aqueous cleavage of the Si-Si bond of SiF-Si at a corner of a ten-atom cage cut from silicon and capped with H, as on a (111) face (a cluster model of silicon) by water, associative mechanism, in pure water, 3 extra water molecules treated explicitly
functional: r2SCAN-D4/SMD//B3LYP-D4
remark: this method missed its lab check; the change with temperature is unreliable; a lower path may exist
log10 of the Eyring rate per bond in s⁻¹ (80 °C, in pure water): -3.5
log10 of the Eyring rate per bond in s⁻¹ (160 °C, in pure water): -2.0

w-Al0.67Sc0.33N:Y with Y at 16.7% of cation sites, zero external stress, random alloy modelled by one Al24Sc16Y8N48 SQS, no domain walls
functional: r2SCAN
remark: the same calculation in r2SCAN+rVV10 missed its lab check
piezoelectric constant d33: 37.2 pm/V
piezoelectric constant d31: -13.8 pm/V
piezoelectric constant d15: -2.5 pm/V
piezoelectric constant d33,f of a clamped film (along c): 16.52 pm/V

fluorinated β-Ga2O3(010), with 11.6 F per nm², reaction Ga* + 3 F* + CH3SH(g) → Ga vacancy + GaF2(SCH3)(g) + HF(g) at a top Ga atom (originally bonded to 3 F and 2 O), 1.37 nm² cell
functional: ωB97M-V//r2SCAN+rVV10
remark: r2SCAN+rVV10 missed its lab check on which materials etch; the surface is metastable, as it has a lower form
overall reaction energy per atom removed: 4.62 eV

the gas-phase dissociative ionization e⁻ + VMe4 → VMe3 + CH3⁺ + 2 e⁻
functional: B2GP-PLYP-D3(BJ)//ωB97X-D3(BJ)
remark: not checked against measurements
thermochemical threshold energy at 0 K: 12.12 eV

polar orthorhombic (Pca21) Hf0.25Zr0.75O2 with Sr on 3.12% of the cation sites and compensating vacancies on 1.56% of the O sites, fully relaxed (zero stress), one Zr24Hf7SrO63 SQS realization, single ferroelectric domain, Voigt axes 1 ∥ long lattice vector and 3 ∥ P counted from fluorite
functional: r2SCAN+rVV10
remark: not checked against measurements
elastic constant C44: 86 GPa
elastic constant C55: 83 GPa
elastic constant C66: 116 GPa

equilibrium [AlF3(H2O)3](aq) + F⁻(aq) ⇌ [AlF4(H2O)2]⁻(aq) + H2O
functional: ωB97M-V/SMD//B3LYP-D4 with 12 explicit outer waters plus a DLPNO-CCSD(T) correction found without them
remark: the same calculation in ωB97M-V/SMD missed its lab check; the method's mean absolute error on like measurements is 2.3 log units
log10 of the binding constant at 25 °C: 4.5

gaseous C6H5Br, name: bromobenzene
functional: binary-encounter-Bethe (BEB) theory on Hartree-Fock orbitals with an ωB97M-V threshold
remark: not checked against measurements
peak total electron-impact ionization cross section: 15.9 Å²
electron energy at the peak of the ionization cross section: 72 eV

amorphous Si2N2O with 1.7 NH2, 3.4 OH and 3.4 NH per nm², band of the bend of NH bonded to two Si (mixed with the antisymmetric Si-N stretch of NH bonded to two Si; 4 modes per cell), 1.2 nm² cell
functional: r2SCAN+rVV10
remark: such values missed their lab check in r2SCAN+rVV10; one small patch, and a learned potential made the glass
harmonic wavenumber of the band's lowest mode: 1118 cm-1
harmonic wavenumber of the band's highest mode: 1173 cm-1

bare (100) face of TiN, reaction Ru(dmbd)(CO)3 → Ru(CO)3* + dmbd* (Ru(dmbd)(CO)3 = tricarbonyl(2,3-dimethylbutadiene)ruthenium) at a full inhibitor layer of ethanol (bound by EtOH → C2H5O* + ½ H2; 6.7 per nm²), supercell area of 1.78 nm²
functional: r2SCAN+rVV10
remark: not checked against measurements; from a constrained structure, not a true saddle
transition-state energy (relative to the separated reactants): 3.90 eV
activation barrier (from the adsorbed state): 4.34 eV
shift of the transition-state energy by the inhibitor (inhibited less uninhibited surface, each at its best site): 4.96 eV

clean (110) surface of molybdenum, tricarbonyl(cycloheptatriene)molybdenum adsorbed, 1.12 nm² supercell, gas pressure 10 Pa
functional: transition-state theory on r2SCAN+rVV10
remark: the adsorbed molecule has a nearly broken bond
log10 of the equilibrium fractional coverage by the intact molecule, ignoring reactions (250 °C): 0.0

gas-phase reaction [SrH2]2 → 2 SrH2
functional: ωB97M-V//PBE0-D3(BJ)
remark: not checked against measurements
dissociation enthalpy at 298 K: 232.8 kJ/mol
Gibbs energy of reaction at 298 K and 1 bar: 186 kJ/mol
Gibbs energy of reaction at 500 K and 1 bar: 155 kJ/mol
Gibbs energy of reaction at 700 K and 1 bar: 124 kJ/mol

Mn6 cluster adsorbed on the bare (100) surface of distorted cubic TaN
functional: PBEsol
remark: a soft, vacancy-free slab, unlike the real crystal; the same calculation in r2SCAN+rVV10 missed its lab check; reactions weren't searched for, so a lower one may exist
energy of a form that breaks surface bonds, relative to the lowest intact form: -0.19 eV

the reaction SiF* + H* → HF* + Si* on Ni-terminated δ-Ni2Si(100) (axes b < a < c)
functional: harmonic transition-state theory on rev-vdW-DF2
remark: this method missed its lab check on barriers; the surface itself rearranges
log10 of the backward rate constant in s⁻¹ (300 °C, per site at unit coverages): 8.7

clean (0001) surface of ruthenium, bis(ethylcyclopentadienyl)ruthenium adsorbed on a full inhibitor layer of hexanethiol (bound by HexSH → C6H13S* + ½ H2; 5.7 per nm²), less one molecule per cell,, supercell area of 1.57 nm²
functional: rev-vdW-DF2//r2SCAN+rVV10
remark: not checked against measurements
molecular adsorption energy (negative if bound): -0.50 eV

amorphous indium gallium zinc oxide with an atomic ratio of In:Ga:Zn = 3:2:1, O atom (bonded to 2 Ga and 1 Zn at 1.84 to 1.89 Å), quenched structure 2, no defects
functional: r2SCAN with semicore states
remark: such values missed their lab check; a learned potential made the glass
quadrupole coupling C_Q of ¹⁷O: 4.89 MHz

hafnium monosilicide (Pnma), missing Si atom
functional: RPBE
remark: the same calculation in r2SCAN missed its lab check on diffusion in compounds
effective formation energy (stoichiometric crystal at 300 °C): 2.00 eV

OH-terminated m-HfO2(-111) (terminal OH: 2.3 nm⁻², bridging OH: 2.3 nm⁻²), Hf atom (in HHfI2O; bonded to O and 2 I, and to 3 O of the surface) of the adsorbed product of the step O-HfI3* + H2O → O-HfI2(OH)* + HI (earlier: HfI4 binds at O-H and loses I as HI), surface coverage 0.76 nm⁻²
functional: HSE06 ΔSCF on r2SCAN+rVV10 geometries
remark: not checked against measurements; the product may have lower forms; less sure for a transition metal in a compound
core-level Hf 4f7/2 binding-energy shift (relative to Hf bonded to 4 I in gaseous HfI4): -1.44 eV

reaction Mo(N(CH3)2)* + H* → Mo* + HN(CH3)2* on Si-terminated tetragonal MoSi2(112)
functional: r2SCAN+rVV10//rev-vdW-DF2
remark: the same calculation in rev-vdW-DF2 missed its lab check; the saddle is only one stage's, and another may be higher; DFT didn't follow the whole path
activation barrier from the separately adsorbed reactants: 1.63 eV

α-cristobalite SiO2(101) with 4.9 single silanols per nm², reaction O-Hf(NEtMe)3* + MeNH2 → O-Hf(NHMe)(NEtMe)2* + HNEtMe (co-reactant's ligand exchange; following O-H* + Hf(NEtMe)4 → O-Hf(NEtMe)3* + HNEtMe; the grafted Hf is bonded to one O and one OH of the surface), 1.63 nm² cell
functional: r2SCAN+rVV10
remark: other bonds change too
zero-point correction to the reaction energy (from the separated reactants to the separated products): 0.05 eV

gas-phase reaction ZnHEt → ZnH2 + C2H4
functional: r2SCAN-D4//PBE0-D3(BJ)
remark: not checked against measurements
activation enthalpy at 298 K (one step): 166.1 kJ/mol

amorphous indium gallium zinc oxide with an atomic ratio of In:Ga:Zn = 2:1:1, Zn atom (bonded to 4 O and 1 H; to 4 O without the defect; 1.86 Å from the defect) at interstitial H (charge -1; as H on metal; nearest metals In at 1.8 Å, Zn at 1.9 Å, Zn at 1.9 Å, Zn at 2.3 Å and Ga at 3.2 Å)
functional: r2SCAN
remark: not checked against measurements; a learned potential made the glass; usually not the lowest form at this charge; without the cell's charged background, about 0.2 eV higher per unit of positive charge; with the core hole its sign may differ
initial-state Zn 1s binding-energy shift (relative to its element's mean in the defect-free film): -0.33 eV
initial-state Zn 1s binding-energy shift (relative to the same atom without the defect): -0.03 eV

gallium phosphide, Ga-site W, net charge -1 per defect, number density 1 x 10^20/cm^3, scattering by free charge carriers excluded
functional: PBEsol (partly with r2SCAN force constants) + T-matrix and Boltzmann transport
remark: the same calculation in r2SCAN missed its lab check on dopants that give free carriers; the defect's scattering is probably a little low; from a small supercell, whose images affect the defect strongly
mean phonon-defect scattering rate from the force-constant change alone (0.5 THz): 0.0036 ns⁻¹
mean phonon-defect scattering rate from the force-constant change alone (1 THz): 0.056 ns⁻¹
mean phonon-defect scattering rate from the force-constant change alone (1.5 THz): 0.41 ns⁻¹
mean phonon-defect scattering rate from the force-constant change alone (2 THz): 4.6 ns⁻¹
mean phonon-defect scattering rate from the force-constant change alone (3 THz): 42 ns⁻¹

In_Sn defect in a free-standing 1T-SnSe2 monolayer
functional: r2SCAN+rVV10
remark: such values missed their lab check
transition level above valence band (+2/+1): -0.55 eV
transition level below conduction band (+2/+1): 1.65 eV
transition level relative to the vacuum level (+2/+1): -6.89 eV
transition level above valence band (+1/-1): 0.29 eV
transition level below conduction band (+1/-1): 0.82 eV
transition level relative to the vacuum level (+1/-1): -6.05 eV

underdense amorphous InGaZnO4 of density 5.53 g/cm³, O atom (bonded to 1 In and 2 Ga; to 1 In, 2 Ga and 1 Zn without the defect; 2.85 Å from the defect) at an O vacancy (charge +2; the missing O was bonded to 2 In and 2 Ga; nearest metals In at 2.3 Å, Ga at 2.5 Å, In at 2.6 Å, Ga at 3.0 Å and Ga at 3.3 Å)
functional: LAK on r2SCAN geometries
remark: such values missed their lab check; a learned potential made the glass
quadrupole coupling C_Q of ¹⁷O: 5.10 MHz